DFT results

crystal; theory; remark; result
the Σ67 (337)[1-10] symmetric tilt grain boundary in fcc Cu; PBEsol; "the same calculation in r2SCAN missed its lab check; a lower structure may exist; may depend on the cell's size"; GB energy 0.685 J/m^2
asymmetric 51.7° grain boundary (6 -8 5)/(2 0 -1) (Σ25) in CsCl-type NiAl; r2SCAN; "not checked against measurements; may depend on the cell's size"; GB energy 1.22 J/m^2
the Σ17 (530)[001] symmetric tilt grain boundary in bcc Mo; r2SCAN; this method missed its lab check; "GB energy 2.053 J/m^2; ΔV/A 0.22 Å"
the Σ73 (981)[-111] symmetric tilt grain boundary in fcc Ir; r2SCAN; "this method missed its lab check; a lower structure may exist"; "GB energy 1.535 J/m^2; ΔV/A 0.29 Å"
Σ9 (111)/(-1-15)[1-10] asymmetric tilt grain boundary in bcc W; RPBE; the same calculation in r2SCAN missed its lab check; GB energy 2.585 J/m^2
Σ39 (752)[-111] symmetric tilt grain boundary in diamond-cubic Si; HSE06; not checked against measurements; GB energy 0.615 J/m^2
asymmetric 41.0° grain boundary (1 -11 7)/(3 -3 1) (Σ57) in fluorite CoSi2; RPBE; not checked against measurements; GB energy 0.99 J/m^2
asymmetric 43.2° grain boundary (5 -8 4)/(-10 -2 1) (Σ35) in fcc Al; PBEsol; "not checked against measurements; a lower structure may exist; sensitive to the k-points"; GB energy 0.64 J/m^2
Σ5 (430)/(100)[001] asymmetric tilt grain boundary in CsCl-type RhAl; r2SCAN; not checked against measurements; "GB energy 1.697 J/m^2; ΔV/A 0.48 Å"
the (50-52)[1-210] symmetric tilt grain boundary in hcp Ru; PBEsol; the same calculation in r2SCAN missed its lab check; GB energy 1.781 J/m^2
Σ11 (332)[1-10] symmetric tilt grain boundary in rock-salt ZrN; PBEsol; "not checked against measurements; a lower structure may exist"; GB energy 2.226 J/m^2
Σ3 (111)[1-10] symmetric tilt grain boundary in CsCl-type IrAl; RPBE; not checked against measurements; GB energy 1.298 J/m^2
Σ33 (441)[1-10] symmetric tilt grain boundary in bcc Ta; r2SCAN; "this method missed its lab check; may depend on the cell's size"; "GB energy 1.294 J/m^2; ΔV/A 0.10 Å"
the asymmetric 61° grain boundary (-5 5 -2)/(-1 1 1) in θ-CuAl2; RPBE; "not checked against measurements; sensitive to the k-points"; GB energy 0.2 J/m^2
Σ27 (115)[1-10] symmetric tilt grain boundary in rock-salt MgO; HSE06; not checked against measurements; GB energy 2.126 J/m^2
Σ67 (337)[1-10] symmetric tilt grain boundary in rock-salt TiN; RPBE; not checked against measurements; GB energy 2.287 J/m^2